Calculated properties

At the r2SCAN+U level, CoAuF6 in #2 shows a net spin moment of 0.00 μB/atom. At the DFT-r2SCAN level, Na2Ba4W2O11 in #38 shows a theoretical density of 6.35 g/cm³, an energy relative to the most stable decomposition products of -49 meV/atom and a cohesive energy per atom of 5.80 eV per atom. According to DFT-PBE, ZnHfF6 in P-31c has a formation energy from the elements of -3.21 eV per atom. According to r2SCAN+rVV10, RbK2AuSi4 in Pmmn has a shear modulus of 14 GPa and an elastic modulus (E) of 35 GPa. At the r2SCAN+U+rVV10 level, MnC2O5 in #227 shows a largest site-resolved magnetic moment of 4.42 μB, a Js of 0.86 T and an E(lowest non-FM order) − E(FM) of 1 meV per magnetic atom. At the DFT-r2SCAN level, LaOs2B2 in #70 shows a formation energy from the elements of -0.52 eV per atom. At the DFT-r2SCAN level, FeBe2Al2 in #12 shows a formation energy from the elements of 0.05 eV per atom. At the r2SCAN+rVV10 level, Sr2PdH4 in R3m shows a net spin moment of 0.00 μB/atom.